DFT results

When F solute atom at the [1-10]-axis Σ11 symmetric tilt CSL boundary on the (332) plane of fcc Cu (area per solute atom of 1.20 nm²) is calculated with GGA-PBEsol (remark: the same calculation in r2SCAN missed its lab check), the energy change on moving the solute from a substitutional site in bulk Cu to the most stable segregation site is -0.77 eV.